DFT results

| Crystal | Symmetry | System | Theory | Remark | Result |
|---|---|---|---|---|---|
| Mg4Pt2InAl | P-6m2 | (11-20) surface, 9.0 Å film | HSEsol | - | computed band gap 0.00 eV |
| In2Ga4Te3S3 | - | freestanding sheet | DFT (r2SCAN) | doubtful | electron affinity 4.06 eV |
| platinum(IV) selenide (PtSe2) | No. 166 | freestanding sheet, 2L | vdW-DF | - | ionization energy 5.53 eV |
| Li2PbGeS2Se2 | No. 3 | - | vdW-DF3-opt1 | doubtful: it includes the strain energy of another functional's geometry | energy of formation -0.84 eV/atom |
| ZrNb3N4 | P-6m2 | P substituting for N (next to 6 Nb), 1 in 16 | BEEF-vdW | doubtful: it includes the strain energy of another functional's geometry | substitution energy 2.85 eV |
| HfSn2SiO8 | No. 71 | - | LAK | - | volume 11.3 Å³/atom |
| SrLa4Se5(1 1 0) surface | No. 139 | t_film = 12.1 Å | vdW-DF3-opt1 | - | density of states within about 0.2 eV of the Fermi level 0.574 states/eV per atom |
| ZnCu2Ag12 | Immm | - | DFT (PBEsol) | - | volume 15.8 Å³/atom |
| NaCu3ZrSe2S2 | No. 35 | - | DFT (r2SCAN) | doubtful: the cell is unstable against strain in DFT | bulk modulus 44 GPa |
| Zr2FePtSb2 | No. 122 | neutral Fe self-interstitial (Fe_i), supercell of 24 atoms | DFT (r2SCAN) | doubtful | largest shift of a host atom 0.074 Å |
| Mg2CdHg4Te7 | No. 8 | Se substitutional on Te (SeTe) (site 5 of 7), sublattice concentration 1/21 | hybrid DFT (HSE06) | - | computed widest gap near the Fermi level 0.491 eV; computed gap between filled and empty levels 0.491 eV |
| IrIn3 | Pnma | (100) surface, 7.5 Å film | DFT (PBEsol) | - | surface energy 1.17 J/m2 |
| Ti3Pd3GeSi2 | No. 44 | - | DFT (r2SCAN) | - | lattice constant a 4.151 Å; lattice constant b 12.46 Å; lattice constant c 5.873 Å; density 6.471 g/cm³; mean distance to the nearest neighbour 2.519 Å; mean distance from Ti to its 4 nearest neighbours 2.543 Å |
| LiCdPSe4(1 0 0) surface | No. 82 | t_film = 9.3 Å | HISS+SOC | - | computed band gap 3.34 eV |
| Zr4NbZn5 | No. 123 | neutral Zn vacancy (VZn) (site 3 of 3), supercell of 40 atoms | hybrid DFT (HSE06) | - | density of states within about 0.4 eV of the Fermi level 0.458 states/eV per atom |
| CoAl2S4 | I41/amd | Ge substituting for Al, 1 in 8 | DFT (r2SCAN) | not the ground state; doubtful: the moment doesn't fit the electron count, so bands are partly filled on this k-mesh | net spin moment of the cell 11.11 μB; largest spin moment on one atom 2.385 μB |
| La4Ga2Al(10-11) surface | No. 166 | t_film = 4.4 Å | r2SCAN+D3(BJ) | - | work function 2.39 eV |
| Hg5SSeTe3 | Cm | neutral S-on-Te antisite (site 2 of 3), 30-atom cell, from the pure elements | DFT (r2SCAN) | - | defect formation energy 0.04 eV |
| La2Sb(1 0 0) surface | No. 139 | t_film = 4.6 Å | DFT (r2SCAN) | - | work function 2.73 eV |
| Co2Cu2Al3 | No. 107 | - | DFT (PBEsol) | - | lattice constant a 2.846 Å; lattice constant c 20.42 Å |
| LaZnPS | No. 166 | - | DFT (r2SCAN) | - | computed widest gap near the Fermi level 0.539 eV; computed gap between filled and empty levels 0.539 eV |
| Ta2MoSi2 | P4/mbm | - | hybrid DFT (HSE06) | - | density of states within about 0.4 eV of the Fermi level 0.442 states/eV per atom |
| BaPtCu | No. 187 | - | DFT (PBEsol) | - | density of states within about 0.4 eV of the Fermi level 0.439 states/eV per atom |
| orthorhombic beryllium silicon nitride | - | Ir substitutional on Be (IrBe), sublattice concentration 1/8 | DFT (r2SCAN) | - | net spin moment of the cell 3 μB; largest spin moment on one atom 1.374 μB |
| RhSb3S8 | R-3m | - | LAK | - | computed band gap 0.00 eV |
| K4CdBr6 | R-3c | neutral K interstitial, 44-atom cell, from the pure elements | DFT (r2SCAN) | - | defect formation energy 0.15 eV |
| Heusler NbCo2Al | Fm-3m | (110) surface, 4.2 Å film | PET-OMat-S (machine-learned potential) | - | surface energy 1.98 J/m2 |
| InGa2AlP4 | Pmm2 | - | DFT (r2SCAN) | - | lattice constant a 3.930 Å; lattice constant b 3.936 Å; lattice constant c 11.18 Å |
| AuAgCuIn3 | No. 12 | - | GAM | - | density of states within about 0.4 eV of the Fermi level 0.338 states/eV per atom |
| Sr2LaAg6 | - | (10-10) thin film, approximately 14 Å in thickness, {11-20}-oriented in the parent hexagonal frame, copper in place of the outermost silver | DFT (r2SCAN) | doubtful | density of states within about 0.2 eV of the Fermi level 0.482 states/eV per atom |
| Ta5Mo4 | No. 164 | - | DFT (r2SCAN) | - | lattice constant a 4.565 Å; lattice constant c 8.375 Å |
| Pb2GeBr6 | No. 162 | neutral Pb on the Br site (PbBr), 27-atom supercell, referenced to the pure elements | rVV10 | doubtful | defect formation energy 2.84 eV |